{"formula": "Al2PAs", "sg": "P-6m2", "xc": "PET-OMAD-S (machine-learned potential)", "volume [Å³/atom]": 17.0}
{"formula": "nickel aluminum oxide", "sg": "I41/amd", "xc": "TM", "density of states within about 0.4 eV of the Fermi level [states/eV per atom]": 0.424, "spin polarisation near the Fermi level [%]": -100, "largest spin moment on one atom [μB]": 1.624}
{"formula": "MgAu4CuAl2 (10-10)", "sg": "R-3m", "case": "thickness t = 5.1 Å", "xc": "HSE12", "remark": "doubtful: the cells may differ in a second way, such as a distortion that only some of them made, so their differences needn't come from the stated change", "density of states within about 0.2 eV of the Fermi level [states/eV per atom]": 0.243}
{"formula": "NbRh5Si", "sg": "P4/mmm", "case": "Au replacing Rh (Au_Rh) (11-fold site), 1-in-20 replacement", "xc": "BEEF-vdW", "density of states within about 0.4 eV of the Fermi level [states/eV per atom]": 0.714}
{"formula": "SnNb2MoS8", "sg": "P3m1", "case": "neutral missing S atom (V_S) (site 1 of 8), 36-atom simulation cell, with respect to the elemental phases", "xc": "PET-OMat-S (machine-learned potential)", "remark": "doubtful: it includes the strain energy of another functional's geometry", "defect formation energy [eV]": 2.56}
{"formula": "TiNbGaAl", "sg": "Pmmm", "case": "Mn replacing Ti (Mn_Ti), 1-in-8 replacement", "xc": "HSE06", "density of states within about 0.4 eV of the Fermi level [states/eV per atom]": 0.411, "spin polarisation near the Fermi level [%]": -5.90, "net spin moment of the cell [μB]": 4.773, "largest spin moment on one atom [μB]": 4.131}
{"formula": "LaPt4Pd", "sg": "P-6m2", "case": "In replacing Pd (In_Pd), 1-in-6 replacement", "xc": "PBEsol", "density of states within about 0.4 eV of the Fermi level [states/eV per atom]": 0.661}
{"formula": "MgZn2SSe2", "sg": "I-4m2", "case": "neutral S-on-Mg antisite defect (S_Mg), 54-atom simulation cell", "xc": "PBEsol", "calculated widest gap near the Fermi level [eV]": 1.137, "calculated gap between filled and empty levels [eV]": 1.137}